First-principles data

At the PBEsol level, a 2D slab of ZrVSe<sub>2</sub>Te<sub>2</sub> (both in-plane lattice constants changed by +0.8%) shows a magnetic moment per atom of 0.23 μB/atom.